Si2ON2 (Cmc21) by DFT-HSE06 => theoretical least direct gap 6.61 eV, theoretical band gap with spin-orbit coupling 6.61 eV